Simulation summary

Zr4GaSnN2 (P-6m2, No. 187), neutral gallium on the zirconium site (Ga_Zr) (site 1 of 2), 32-atom supercell, elemental reference states by r2SCAN+SOC (remark: doubtful: it includes the strain energy of another functional's geometry) => formation enthalpy 3.7 eV
FePtPdNi5 (P4/mmm, No. 123), neutral platinum vacancy (V_Pt), 32-atom supercell, elemental reference states by BEEF-vdW (remark: doubtful: it includes the strain energy of another functional's geometry) => formation enthalpy 0.9 eV
CuI3 (P-1, No. 2), neutral copper vacancy (V_Cu), 32-atom supercell, Cu-rich conditions by DFT (LDA) (remark: doubtful: it includes the strain energy of another functional's geometry) => formation enthalpy 0.7 eV
YAuO2 (R-3m), neutral Au vacancy, 28-atom cell, from the pure elements by DFT-PBEsol => formation enthalpy 1.2 eV
Pt2CuGa (I4/mmm, No. 139), neutral gallium on the copper site (Ga_Cu), 32-atom supercell, elemental reference states by rev-vdW-DF2 (remark: doubtful: it includes the strain energy of another functional's geometry) => formation enthalpy -0.3 eV
TiPtS4 (P-3m1), neutral Ti-on-Pt antisite, 36-atom cell, from the pure elements by rev-vdW-DF2 (remark: doubtful: it includes the strain energy of another functional's geometry) => formation enthalpy -2.6 eV
Mg2OS (Pmmn, No. 59), neutral sulfur self-interstitial (S_i), 32-atom supercell, elemental reference states by PET-OMat-S+D3(BJ) (machine-learned potential) => formation enthalpy 2.3 eV
ordered GaP0.25As0.5Sb0.25 (Pm, No. 6), neutral antimony on the arsenic site (Sb_As) (site 1 of 2), 32-atom supercell, elemental reference states by DFT-PBEsol => formation enthalpy 0.5 eV
Sc8As4S3 (C2/m, No. 12), neutral scandium vacancy (V_Sc) (next to 2 As and 3 S), 30-atom supercell, elemental reference states by DFT-PBEsol => formation enthalpy 2.6 eV
Cu3Sn (I4/mmm, No. 139), neutral interstitial carbon (C_i), 32-atom supercell, Sn-rich conditions by DFT-r2SCAN => formation enthalpy 3.2 eV
Mg2CdZnO4 (P4/mmm), neutral Cd vacancy, 32-atom cell, from the pure elements by DFT-PBEsol => formation enthalpy 3.4 eV
TaRh7 (Fm-3m, No. 225), neutral interstitial oxygen (O_i), 32-atom supercell, Rh-rich conditions by DFT-r2SCAN => formation enthalpy 0.3 eV